At the HSE level, the point defect Os_Al in wurtzite aluminium nitride (P63mc, no. 186) (charge +2, spin 1/2, about Cs symmetry, nucleus: N with 1 Os at 1.88 Å and 3 Al at 1.95 to 1.98 Å, 1.88 Å from the atom with the most spin, mean of 2 alike) shows a ¹⁴N isotropic hyperfine coupling constant of 0.28 MHz, a dipolar hyperfine coupling T of ¹⁴N (A∥ = A_iso + 2T) of 5.22 MHz, a ¹⁴N NQCC of 1.49 MHz, an electric field gradient asymmetry parameter of 0.71, a N↑ − N↓ in the atom's Voronoi cell of 0.086 electrons and a s contribution to the site's PAW-sphere spin magnetisation of 0.001 electrons.
According to HSE, the point defect Mg_B in boron nitride (BN) (F-43m, no. 216) (charge 0, spin 1/2, about C3v symmetry, nucleus: N with 4 B at 1.56 to 1.57 Å, 2.34 Å from the atom with the most spin, mean of 3 alike) has a ¹⁴N isotropic hyperfine coupling constant of 5.44 MHz, a dipolar hyperfine coupling T of ¹⁴N (A∥ = A_iso + 2T) of 4.43 MHz, a ¹⁴N NQCC of 0.54 MHz, an electric field gradient asymmetry parameter of 0.10, a N↑ − N↓ in the atom's Voronoi cell of 0.068 electrons and a s contribution to the site's PAW-sphere spin magnetisation of 0.003 electrons.
At the r2SCAN on HSE06 geometries level, Mn on Ga's site next to P on N's site in wurtzite GaN (P63mc) (charge +2, spin 1, about C3v symmetry, nucleus: N with 1 Mn at 1.80 Å and 3 Ga at 2.02 to 2.04 Å, 1.8 Å from the atom with the most spin, mean of 3 alike) (remark: in a test radical the isotropic part was over 25% off the all-electron value) shows a ¹⁴N isotropic hyperfine coupling constant of -2.04 MHz and a dipolar hyperfine coupling T of ¹⁴N (A∥ = A_iso + 2T) of -1.68 MHz.